1. a shorted capacitor of tetragonal (P4mm) BaTiO3 (001) between TiN(001) electrodes, 16 cation planes thick, ending in TiO2 below and BaO above, rock-salt TiN strained to fit the film, abrupt single-domain model, polarized away from the top interface, at the interface that the polarization points away from: r²SCAN+rVV10 (remark: not checked against measurements; the electrode is strained by up to 6.1%) interfacial separation (outermost film cations to first electrode plane) 2.91 Å, out-of-plane buckling of the electrode's atomic layer adjacent to the film 0.85 Å, Q_Bader/A of the electrode's nearer half 2.22 e/nm², ⟨q_Bader⟩ of the film's outermost O atoms -1.29 e, largest outward offset of the film's O from its terminal cation layer 0.61 Å
2. a shorted capacitor of wurtzite AlN (0001) between Pd(111) electrodes, 8 cation planes thick, fcc Pd strained to fit the film, abrupt single-domain model, at the interface that the polarization points away from: r²SCAN+rVV10 (remark: not checked against measurements) interfacial separation (outermost film cations to first electrode plane) 2.58 Å, out-of-plane buckling of the electrode's atomic layer adjacent to the film 0.26 Å, Q_Bader/A of the electrode's nearer half 1.60 e/nm², ⟨q_Bader⟩ of the film's outermost N atoms -1.98 e, largest outward offset of the film's N from its terminal cation layer 0.52 Å
3. a shorted capacitor of polar (Pca21) Hf0.5Zr0.5O2 (001) between RuAl(110) electrodes, 4 cation planes thick, ordered alloy, CsCl-type RuAl strained to fit the film, abrupt single-domain model, polarization counted from cubic fluorite, at the interface that the polarization points away from: r²SCAN+rVV10 (remark: not checked against measurements) interfacial separation (outermost film cations to first electrode plane) 2.72 Å, out-of-plane buckling of the electrode's atomic layer adjacent to the film 0.31 Å, Q_Bader/A of the electrode's nearer half 3.93 e/nm², ⟨q_Bader⟩ of the film's outermost O atoms -1.39 e, largest outward offset of the film's O from its terminal cation layer 1.60 Å
4. shorted metal-ferroelectric-metal structure of Pca2_1 Hf₀.₅Zr₀.₅O₂(001) with V-terminated VN(111) as top and bottom electrodes, 8 cation planes thick, ordered alloy, rock-salt VN strained to fit the film, abrupt single-domain model, polarization counted from cubic fluorite, at the interface that the polarization points away from: r²SCAN+rVV10 (remark: not checked against measurements) interfacial separation (outermost film cations to first electrode plane) 2.78 Å, out-of-plane buckling of the electrode's atomic layer adjacent to the film 0.26 Å, Q_Bader/A of the electrode's nearer half 4.69 e/nm², ⟨q_Bader⟩ of the film's outermost O atoms -1.34 e, largest outward offset of the film's O from its terminal cation layer 1.76 Å
5. shorted KNbO₃-based FeCAP (P4mm phase, (001) orientation) with Al(001) electrodes, 16 cation planes thick, ending in NbO2 below and KO above, fcc Al strained to fit the film, abrupt single-domain model, polarized toward the top interface, at the interface that the polarization points toward: r²SCAN+rVV10 (remark: not checked against measurements; an electrode reconstructed) interfacial separation (outermost film cations to first electrode plane) 2.59 Å, out-of-plane buckling of the electrode's atomic layer adjacent to the film 1.06 Å, Q_Bader/A of the electrode's nearer half 3.66 e/nm², ⟨q_Bader⟩ of the film's outermost O atoms -1.49 e, largest outward offset of the film's O from its terminal cation layer 0.29 Å
6. MFM capacitor at 0 V (ferroelectric: Pca21 Hf₀.₅Zr₀.₅O₂ (001), both electrodes: Si-terminated CoSi₂ (001)), 10 cation planes thick, ordered alloy, fluorite-type CoSi2 strained to fit the film, abrupt single-domain model, polarization counted from cubic fluorite, at the interface that the polarization points toward: r²SCAN+rVV10 (remark: not checked against measurements; the electrode is strained by up to 5.1%) interfacial separation (outermost film cations to first electrode plane) 2.31 Å, out-of-plane buckling of the electrode's atomic layer adjacent to the film 0.07 Å, Q_Bader/A of the electrode's nearer half 1.62 e/nm², ⟨q_Bader⟩ of the film's outermost O atoms -1.49 e, largest outward offset of the film's O from its terminal cation layer 0.62 Å
7. shorted BaTiO₃-based FeCAP (P4mm phase, (001) orientation) with Al(001) electrodes, 17 cation planes thick, ending in TiO2, fcc Al strained to fit the film, abrupt single-domain model, at the interface that the polarization points toward: r²SCAN+rVV10 (remark: not checked against measurements) interfacial separation (outermost film cations to first electrode plane) 1.99 Å, out-of-plane buckling of the electrode's atomic layer adjacent to the film 0.00 Å, Q_Bader/A of the electrode's nearer half 6.11 e/nm², ⟨q_Bader⟩ of the film's outermost O atoms -1.48 e, largest outward offset of the film's O from its terminal cation layer 0.11 Å
8. metal–ferroelectric–metal stack (P4mm BaTiO₃ (001) film, RuAl (001) electrodes with Ru termination, short-circuited), 17 cation planes thick, ending in BaO, CsCl-type RuAl strained to fit the film, abrupt single-domain model, at the interface that the polarization points toward: r²SCAN+rVV10 (remark: not checked against measurements; the electrode is strained by up to 5.9%) interfacial separation (outermost film cations to first electrode plane) 2.53 Å, out-of-plane buckling of the electrode's atomic layer adjacent to the film 0.27 Å, Q_Bader/A of the electrode's nearer half -0.53 e/nm², ⟨q_Bader⟩ of the film's outermost O atoms -1.24 e, largest outward offset of the film's O from its terminal cation layer 0.04 Å
9. a shorted capacitor of wurtzite Al0.67Sc0.33N (0001) between Pt(111) electrodes, 8 cation planes thick, ordered alloy with zigzag chains of the rarer cation, fcc Pt strained to fit the film, abrupt single-domain model, with 1/3 N removed for each outermost cation at its top interface, polarized away from the top interface, at the interface that the polarization points away from: r²SCAN+rVV10 (remark: not checked against measurements) interfacial separation (outermost film cations to first electrode plane) 2.28 Å, out-of-plane buckling of the electrode's atomic layer adjacent to the film 0.83 Å, Q_Bader/A of the electrode's nearer half -4.89 e/nm², ⟨q_Bader⟩ of the film's outermost N atoms -1.85 e, largest outward offset of the film's N from its terminal cation layer 0.37 Å
10. a shorted capacitor of tetragonal (P4mm) BaTiO3 (001) between Pt(001) electrodes, 16 cation planes thick, ending in TiO2 below and BaO above, fcc Pt strained to fit the film, abrupt single-domain model, polarized toward the top interface, reached by spontaneous reversal from the opposite polarity, at the interface that the polarization points toward: r²SCAN+rVV10 (remark: not checked against measurements) interfacial separation (outermost film cations to first electrode plane) 3.14 Å, out-of-plane buckling of the electrode's atomic layer adjacent to the film 0.07 Å, Q_Bader/A of the electrode's nearer half -1.76 e/nm², ⟨q_Bader⟩ of the film's outermost O atoms -1.22 e, largest outward offset of the film's O from its terminal cation layer -0.19 Å
11. orthorhombic (Pca2_1) HfO₂(001) ferroelectric capacitor with V(110) electrodes at zero bias, 8 cation planes thick, bcc V strained to fit the film, abrupt single-domain model, polarization counted from cubic fluorite, at the interface that the polarization points toward: r²SCAN+rVV10 (remark: not checked against measurements) interfacial separation (outermost film cations to first electrode plane) 2.45 Å, out-of-plane buckling of the electrode's atomic layer adjacent to the film 0.47 Å, Q_Bader/A of the electrode's nearer half 3.15 e/nm², ⟨q_Bader⟩ of the film's outermost O atoms -1.35 e, largest outward offset of the film's O from its terminal cation layer 1.12 Å
12. orthorhombic (Pca2_1) Hf₀.₅Zr₀.₅O₂(001) ferroelectric capacitor with Mo(110) electrodes at zero bias, 8 cation planes thick, ordered alloy, bcc Mo strained to fit the film, abrupt single-domain model, polarization counted from cubic fluorite, with 1/2 O added and 1/2 H added for each outermost cation at its top interface, polarized away from the top interface, at the interface that the polarization points away from: r²SCAN+rVV10 (remark: not checked against measurements) interfacial separation (outermost film cations to first electrode plane) 3.04 Å, out-of-plane buckling of the electrode's atomic layer adjacent to the film 0.31 Å, Q_Bader/A of the electrode's nearer half 7.67 e/nm², ⟨q_Bader⟩ of the film's outermost H atoms -0.47 e, ⟨q_Bader⟩ of the film's outermost O atoms -1.21 e, largest outward offset of the film's H from its terminal cation layer 1.65 Å